Calculated properties

- tetragonal Al1 Mo1 Rh1 Ru1 (P4mm, #99): PBEsol formation energy -0.47 eV atom⁻¹